Computed values

We ran PBE on M'-GdTaO4 and found that its calculated band gap is 3.43 eV.